Task: estimate the r2SCAN+rVV10 result for titanium incorporated on the niobium sublattice (TiNb) (site 1 of 2) in Nb<sub>3</sub>Ni<sub>5</sub>Sb<sub>5</sub> [C2] (site fraction 1/6).
Answer: substitution energy -0.4 eV

Q: What does DFT (PBEsol) give for zinc incorporated on the gallium sublattice (ZnGa) (site 2 of 2) in Ga<sub>3</sub>O<sub>2</sub>Sc<sub>9</sub> [P-3m1] (site fraction 1/6)?
A: The substitution energy is 0.7 eV.

Task: estimate the HSE06 hybrid DFT result for Ca substituting for Pt (4-fold site) in Pt2Si [P31m] (1 in 18).
Answer: substitution energy 1.2 eV

Task: estimate the DFT-LDA result for carbon incorporated on the boron sublattice (CB) in BCaPt<sub>3</sub> [P-6m2] (site fraction 1/6) (remark: doubtful: it includes the strain energy of another functional's geometry).
Answer: substitution energy 2.9 eV